First-principles data

## NiCu5 (Cmmm), (010) surface, 10.6 Å film
EAM (force field) results
surface energy per unit area: 1.50 J m-2

## MoSe3TeW (P3m1), point defect Bi_Se (site 4 of 6), sublattice concentration 1/18
PET-MAD-S 1.6 (machine-learned potential) results
remark: doubtful: it includes the strain energy of another functional's geometry
substitution energy E_sub: 1.97 eV

## α-quartz SiO2 (P3221), (0001) surface, 5.5 Å film
WC results
ionization potential (IP): 8.27 eV
experimental value: SiO2 (amorphous): ionisation energy 9.4 eV

## cubic GeMg2
PBEsol results
remark: doubtful: the gap is so narrow that the bands may be crossed or inverted
computed min. direct gap: 1.032 eV
experimental value: smallest direct gap 1.64 eV

## Sc3In2N5 (C2/m), (100) surface, 9.3 Å film
PBEsol results
ionization potential (IP): 3.71 eV

## Ba2HfZrS3O3 (Cmmm)
SevenNet-0 (machine-learned potential) results
V/N: 20.4 Å^3/atom

## ordered W0.5Mo0.5O3, point defect Ta_W in a sheet, sublattice concentration 1/4
PBE results
remark: doubtful
workfunction: 9.02 eV

## rock-salt MgO(110) slab, t_film = 18.0 Å
LDA results
surface energy per unit area: 2.72 J m-2
experimental value: MgO (Fm-3m): mean surface energy 1 J/m² (298 K, in vacuum)

## Ga3Pt2 (P-3m1)
MACE-MPA-0 (machine-learned potential) results
heat of formation: -0.62 eV per atom

## Si4TaTi (Amm2)
r²SCAN+SOC results
density of states within about 0.2 eV of the Fermi energy: 0.391 states/eV per atom

## As4GeSiZn2 (I-4), neutral point defect V_As, calculated in a cell of 40 atoms
revPBE+D3(BJ) results
computed largest eigenvalue gap in the neighborhood of the Fermi level: 0.327 eV
computed occupied-unoccupied gap: 0.000 eV

## HfSTe, sheet
HSE06 results
E_vac − E_CBM: 4.53 eV

## C3NbTaTi (Pm), neutral point defect V_Ti (site 2 of 2), calculated in a cell of 24 atoms
PBEsol results
avg. 1NN radial relaxation around the defect (+ outward, − inward): 0.059 Å
largest displacement of a host atom: 0.070 Å

## tetragonal HfO2(100) slab, t_film = 7.1 Å
revPBE results
E_vac − E_CBM: 1.96 eV
experimental value: HfO2 (phase not stated): electron affinity 2.7 eV

## hexagonal GeO2, point defect N_O, sublattice concentration 1/18
PBE results
net magnetic moment of the simulation cell (spin only): 1 μ_B

## Cu3Sn(100) slab (Pmmn), t_film = 6.5 Å
PBE results
density of states within about 0.2 eV of the Fermi energy: 0.448 states/eV per atom